the gas-phase abstraction Ir(EtCp)(cod) + CH3 → Ir(cyclo[C(CH2CH2)CHCHCHCH])(cod) + CH4 (cod: 1,5-cyclooctadiene) was studied in ωB97X-D3(BJ), where its Hirshfeld atomic charge of iridium in product 1 equals 0.19 e, its d(C–H) of the new bond in the second product equals 1.10 Å, its MBO of the newly formed C–H bond in product 2 equals 1.00 and its Hirshfeld atomic charge of C in the second reaction product equals -0.17 e.
Within ωB97X-D3(BJ), H + IrF6 → HF + IrF5 (abstraction, gas phase) (remark: a ground state's spin is unsure) is found to have a Hirshfeld atomic charge of iridium in product 1 of 0.84 e.
the gas-phase abstraction Ir(EtCp)(cod) + CH3 → Ir(cyclo[CH2CH2CHCHCH2CHCHCH])(EtCp) + CH4 (cod: 1,5-cyclooctadiene) was studied in ωB97X-D3(BJ), where its Hirshfeld atomic charge of iridium in product 1 equals 0.19 e, its d(C–H) of the new bond in the second product equals 1.10 Å, its MBO of the newly formed C–H bond in product 2 equals 1.00 and its Hirshfeld atomic charge of C in the second reaction product equals -0.17 e.
the gas-phase abstraction Ir(MeCp)(cod) + CH3 → Ir(cyclo[CH2CH2CHCHCH2CHCHCH])(MeCp) + CH4 (cod: 1,5-cyclooctadiene) was studied in ωB97X-D3(BJ), where its Hirshfeld atomic charge of iridium in product 1 equals 0.19 e, its d(C–H) of the new bond in the second product equals 1.10 Å, its MBO of the newly formed C–H bond in product 2 equals 1.00 and its Hirshfeld atomic charge of C in the second reaction product equals -0.17 e.